First-principles data

Formula & Symmetry & Theory & L* (CIELAB colour) & Colour parameter a* & b* value & Chroma (C*ab) \\
\hline
orthorhombic MoRh2B4 & #71 & r2SCAN & 79 & -1 & 1 & 2 \\
tetragonal Ti3NbMn2 & #123 & r2SCAN & 78 & 1 & -1 & 2 \\
hexagonal In5Ga5Bi & #187 & r2SCAN & 92 & 0.00 & -1 & 1 \\
tetragonal ZrRh4Zn2In & #123 & r2SCAN & 77 & 1 & 0.00 & 1 \\